Computed values

[ωB97M(2)//PBE0-D3(BJ)] the gas-phase reaction Cu(hfac)(OH2) → Cu(hfac) + H2O, hfac: hexafluoroacetylacetonato (remark: this method missed its lab check): bond dissociation enthalpy at 298 K = 88.9 kJ/mol
[CCSD(T)//PBE0-D3(BJ)] the gas-phase reaction InBr2 → InBr + Br (remark: not checked against measurements): bond dissociation enthalpy at 298 K = 128.1 kJ/mol
[ωB97M-V//PBE0-D3(BJ)] gas-phase reaction SiCl3(NEtMe) → SiCl2(NEtMe) + Cl: bond dissociation enthalpy at 298 K = 468.7 kJ/mol, Gibbs energy of reaction at 298 K and 1 bar = 426 kJ/mol, Gibbs energy of reaction at 500 K and 1 bar = 397 kJ/mol, Gibbs energy of reaction at 700 K and 1 bar = 368 kJ/mol
[r2SCAN-D4//PBE0-D3(BJ)] gas-phase reaction HfCl2(NMe2)2 → HfCl2(NMe2) + NMe2 (remark: not checked against measurements): bond dissociation enthalpy at 298 K = 374.1 kJ/mol
[ωB97M(2)//PBE0-D3(BJ)] gas-phase reaction AlMeCl2(CO) → AlMeCl2 + CO (remark: this method missed its lab check): bond dissociation enthalpy at 298 K = 36.5 kJ/mol
[CCSD(T)//PBE0-D3(BJ)] gas-phase reaction BF(OH)2 → B(OH)2 + F (remark: not checked against measurements): bond dissociation enthalpy at 298 K = 701.6 kJ/mol
[ωB97M(2)//PBE0-D3(BJ)] gas-phase reaction AlHBr2 → AlBr2 + H (remark: not checked against measurements): bond dissociation enthalpy at 298 K = 345.3 kJ/mol
[r2SCAN-D4//PBE0-D3(BJ)] gas-phase reaction CrO2(OH)2 → CrO2(OH) + OH (remark: not checked against measurements): bond dissociation enthalpy at 298 K = 370.5 kJ/mol